Task: estimate the r2SCAN+rVV10 result for the etch step Br2(g) → Br (on a further Ge) + Br (on the site's neighbour Ge and the site's own Ge), with the surface's Ge-Ge (the named bond) parted (the first reaction of Br2 near the Ge-Ge back bond of (*Ge)2(*GeBr)GeBr) on Br-Ge(100) surface (2×1, 1 Br on each dimer atom) (in-plane cell area of 1.28 nm²) (remark: not checked against measurements).
Answer: E_ads of the reactant (negative if bound) -0.26 eV and E(product) − E(separated reactants) -0.28 eV